Simulation summary

Task: estimate the DFT-PBEsol result for the Mo impurity in the coherent twin boundary (Σ3 [11̄0](111) symmetric tilt) of FCC Cu (1.51 solute atoms per nm²) (remark: the same calculation in r2SCAN missed its lab check; the solute's site lies off the boundary plane).
Answer: segregation energy from its most stable site in bulk Cu (negative if bound) (most stable site) -0.02 eV